We ran r2SCAN on Sc<sub>4</sub>Ir<sub>7</sub>Ge<sub>6</sub> [Im-3m] and found that its formation energy from the elements is -0.9 eV per atom.
When Ni<sub>2</sub>RuSe<sub>6</sub> [Pbca] is calculated with r2SCAN, the density is 7.06 g/cm3, the decomposition energy (negative if stable) is 4 meV per atom and the cohesive energy is 3.81 eV per atom.
We ran PBEsol on SrRh<sub>3</sub>Ga<sub>2</sub> [P6/mmm] and found that its ω<sub>ln</sub> is 10.4 meV, its clean-limit London penetration depth is 49 nm, its ξ<sub>clean</sub> is 188 nm, its spread of SC gap Δ(k) over the FS is 164 % and its electron–phonon coupling constant times mean square phonon energy is 106 meV².
We ran r²SCAN+D4 on Pt<sub>2</sub>GaI<sub>7</sub> [I4<sub>1</sub>] and found that its atomic volume is 39 Å3/atom.
We ran G0W0@r²SCAN (with r²SCAN's spin-orbit coupling added) on BaCl<sub>2</sub>F<sub>8</sub> [I422] and found that its calculated lowest direct G₀W₀ quasiparticle gap including SOC is 8.01 eV and its calculated energy of the minimum direct gap above E<sub>g</sub> in G₀W₀ with SO coupling is 0.13 eV.
We ran HSE06 on NaMgP [Pnma] and found that its calculated minimum direct energy gap is 2.54 eV.
We ran a test of r²SCAN's magnetic order (no splitting calculated) on CsFePdF<sub>6</sub> [Imma] and found that its mean altermagnetic spin-splitting energy calculated with the HSE06 hybrid functional is 0.000 eV.
We ran r2SCAN on NbVCo<sub>4</sub>Zn<sub>2</sub> [P4/mmm] and found that its atomic volume is 12 Å3/atom.
When Na<sub>2</sub>PdH<sub>4</sub> [I4/mmm] is calculated with r²SCANh, the atomic volume is 13 Å3/atom.
We ran HSE06 on Y<sub>3</sub>RhTe<sub>4</sub> [Amm2] and found that its calculated E<sub>gap</sub> is 0.4 eV.
When MnO<sub>3</sub>Cl [Cmc2<sub>1</sub>] is calculated with r²SCAN+rVV10, the formation energy from the elements is -1.0 eV per atom.
We ran r²SCAN+U on RbCoO<sub>2</sub> [Pbca] and found that its maximum local magnetic moment is 2.69 μB, its magnetization is 0.00 T and its energy of the lowest non-ferromagnetic order relative to the ferromagnetic state is -249 meV per magnetic atom.
When WIr [P4/mmm] is calculated with r2SCAN, the formation energy from the elements is -0.3 eV per atom.
When Zn<sub>2</sub>SiTe<sub>4</sub> [I-4] is calculated with HSEsol, the atomic volume is 29 Å3/atom.
We ran r2SCAN on RuCrMg2O6 [R3] and found that its maximum local magnetic moment is 2.28 μB, its magnetization is 0.00 T and its energy of the lowest non-ferromagnetic order relative to the ferromagnetic state is -89 meV per magnetic atom.
When Mg<sub>3</sub>NiO<sub>4</sub> [Pm-3m] is calculated with HSE06+D3, the formation energy from the elements is -2.6 eV per atom.